Calculated properties

When a Ga atom (neighbours O at 1.82, 1.86 and 1.90 Å; nearest metal Ga at 2.94 Å; 4.78 Å from the defect) with the most spin in its sphere at an O vacancy holding one H (charge 0; as H on metal; the missing O was bonded to 3 Ga; nearest metals Ga at 1.8 Å, Ga at 1.8 Å, Ga at 1.9 Å, Ga at 3.1 Å and Ga at 3.7 Å) in amorphous-phase Ga2O3 is calculated with r²SCAN (remark: a learned potential made the glass; this form is never the stable one in HSE06), the l = 0 component of the spin population in the atom's PAW augmentation sphere is 0.128 electrons, the p-projected spin density integrated over the atomic PAW sphere is 0.122 electrons and the nd↑ − nd↓ in the atom's PAW sphere is 0.008 electrons.
When the reaction PhMe* + O* → cyclo[C(CH2)CHCHCHCHCH]* + OH* on Mo(110) is calculated with harmonic transition-state theory on rev-vdW-DF2 (remark: this method missed its lab check on barriers), the base-10 logarithm of the per-site forward rate constant in s⁻¹ at 200 °C and unit coverages is 1.1, the base-10 logarithm of the per-site forward rate constant in s⁻¹ at 300 °C and unit coverages is 3.1, the base-10 logarithm of the per-site forward rate constant in s⁻¹ at 400 °C and unit coverages is 4.5 and the log10 of the site-normalized backward rate constant in s⁻¹ at unit coverages, 300 °C is 6.2.